Compound  Symmetry  Functional  Magnetization M [μB/atom]
Fe2Co3Pd3  Pmmm, No. 47  GGA-PBE  1.51